Calculated properties

compound & symmetry & functional & modulus of rigidity [GPa] & elastic modulus [GPa] & experiment \\
\hline
KMgBi & P4/nmm & r2SCAN+rVV10 & 15 & 37 & - \\
Sr2InF7 & P2_1/c & r2SCAN & 36 & 94 & - \\
K2ZrTeO6 & Fm-3m & r2SCAN+rVV10 & 117 & 286 & - \\
MgInGaTe4 & I-4 & r2SCAN & 14 & 36 & - \\
MnCoAl2 & I4/mmm & r2SCAN & 84 & 209 & - \\
Cd2Si2AsP3 & C2 & r2SCAN & 40 & 104 & - \\
Sc5P2S4 & C2/m & r2SCAN & 59 & 144 & - \\
BaSnF6 & R-3 & r2SCAN+rVV10 & 29 & 74 & - \\
Mg6NiRh5 & Immm & r2SCAN & 64 & 163 & - \\
NaSr7Ru2O12 & R32 & r2SCAN & 55 & 141 & - \\
ZrCuSi2 & P4/nmm & r2SCAN & 93 & 227 & - \\
La2NiN & Cmcm & r2SCAN & 36 & 95 & - \\
Hf2Al4C5 & R-3m & r2SCAN & 143 & 346 & - \\
Nb2Co & I4/mcm & r2SCAN & 67 & 182 & - \\
SrPtZn & Pnma & r2SCAN & 30 & 79 & - \\
NaBiTe2 & Fd-3m & r2SCAN+rVV10 & 20 & 50 & - \\
LaPtI & P-3m1 & r2SCAN & 8 & 20 & - \\
Ca2InTaO6 & P2_1/c & r2SCAN+rVV10 & 86 & 220 & - \\
Nb2Se2S & P2_1/m & r2SCAN & 49 & 121 & - \\
MgHfO3 & R-3 & r2SCAN & 82 & 211 & - \\
C49 TiSi2 & Cmcm & r2SCAN & 116 & 270 & TiSi2 (C49, Cmcm): Young's modulus 142 GPa (film, wafer curvature); TiSi2 (Fddd): shear modulus 115 GPa \\
Pr2C2Te & C2/c & r2SCAN & 19 & 52 & - \\
MnF3 & C2/c & r2SCAN+U & 23 & 54 & - \\
Cd3ZnS4 & P-43m & r2SCAN & 20 & 55 & - \\
Cu2InAlSe2S2 & P1 & r2SCAN & 29 & 77 & - \\
GaSbS4 & P2/m & r2SCAN+rVV10 & 24 & 59 & - \\
Zr2CuSb3 & P-4m2 & r2SCAN+rVV10 & 50 & 128 & - \\
Ti3V2Ge3 & P6_3/mcm & r2SCAN & 91 & 225 & - \\
SrY2Se4 & Pnma & r2SCAN+rVV10 & 29 & 74 & - \\
LiMgAlH6 & P321 & r2SCAN+rVV10 & 35 & 85 & - \\
SrCoRuO5 & P2_1/c & r2SCAN+U & 50 & 129 & - \\
HfNbO4 & I41md & r2SCAN & 86 & 229 & - \\